Simulation summary

BKS (force field) gives seifertite (silica) (space group #60) (at 8 GPa) an enthalpy difference with respect to the Pa-3 structure of -375.5 meV atom⁻¹.